DFT results

At the DFT (LDA) level, nickel nitride (Ni₃N₂) (space group R3̄c, no. 167) shows a density of states within about 0.2 eV of the Fermi level of 1.149 states/eV per atom.

At the WC level, the Nb-Ru-Al compound Nb₂Ru₅Al (space group Pmmm, no. 47) shows a density of states within about 0.2 eV of the Fermi level of 0.890 states/eV per atom.

At the r2SCAN+D3(BJ) level, scandium magnesium zinc oxide (Sc₆MgZnO₂) (space group Fm3̄m, no. 225) (+1.6% biaxial strain parallel to (110), zero out-of-plane strain) shows a density of states within about 0.2 eV of the Fermi level of 0.492 states/eV per atom, an energy relative to the unstrained cell of 6.701 meV/atom and a mean in-plane stress, positive in tension of 3.824 GPa.

At the DFT-PBEsol level, the Cr-Rh compound CrRh₄ (space group I4/m, no. 87) shows a density of states within about 0.2 eV of the Fermi level of 1.113 states/eV per atom, a spin polarisation near the Fermi level of 11.30 % and a largest spin moment on one atom of 1.562 μB.

At the WC level, AgAl3 (space group P63/mmc) (on the lattice of RuAl3) shows a density of states within about 0.2 eV of the Fermi level of 0.440 states/eV per atom.

At the DFT-PBEsol level, CuAl2-type AgIn₂ shows a density of states within about 0.2 eV of the Fermi level of 0.389 states/eV per atom.

At the BEEF-vdW level, the Y-Au-Zn compound Y₄AuZn (space group P4/mmm, no. 123) (+2.4% biaxial strain parallel to (001)) shows a density of states within about 0.2 eV of the Fermi level of 1.639 states/eV per atom, an energy relative to the unstrained cell of 7.136 meV/atom and a mean in-plane stress, positive in tension of 1.611 GPa.

At the PBEsol+D3(BJ) level, the Au-Cu compound Au₃Cu₂ (space group P3̄m1, no. 164) shows a density of states within about 0.2 eV of the Fermi level of 0.319 states/eV per atom.

At the TM level, molybdenum tungsten telluride (Mo₂WTe₆) (space group C2/m, no. 12) shows a density of states within about 0.2 eV of the Fermi level of 0.594 states/eV per atom.

At the BEEF-vdW level, the Ta-Ni compound Ta₄Ni₃ (space group P6/mmm, no. 191) shows a density of states within about 0.2 eV of the Fermi level of 0.952 states/eV per atom.

According to WC, the Ni-Ir compound NiIr₅ (space group Cmmm, no. 65) has a density of states within about 0.2 eV of the Fermi level of 1.283 states/eV per atom.

According to HSE12, the Ta-Rh-Co compound TaRh₂Co (space group Ama2, no. 40) has a density of states within about 0.2 eV of the Fermi level of 0.421 states/eV per atom.

According to DFT (r2SCAN), the Sc-Pd-Ag-In compound Sc₄Pd₂AgIn (space group R3̄m, no. 166) has a density of states within about 0.2 eV of the Fermi level of 0.628 states/eV per atom.

According to DFT (LDA), Au (+1.5% biaxial strain parallel to (111)) has a density of states within about 0.2 eV of the Fermi level of 0.281 states/eV per atom, a mean Fermi velocity of 13.46 10⁵ m/s and a mean in-plane stress, positive in tension of 2.476 GPa.

According to r2SCAN+D3(BJ)+SOC, Mo2TaNbAs6 (space group Cm) (at 6 GPa) has a density of states within about 0.2 eV of the Fermi level of 0.415 states/eV per atom.

At the DFT (r2SCAN) level, ScMnGe (space group I4/mmm) shows a density of states within about 0.2 eV of the Fermi level of 0.822 states/eV per atom, a spin polarisation near the Fermi level of -30.00 %, a shear modulus (Hill average) of 62.99 GPa, a Young's modulus (Hill average) of 150.5 GPa, a largest spin moment on one atom of 3.895 μB and an energy relative to the P-62m structure of 40.89 meV/atom.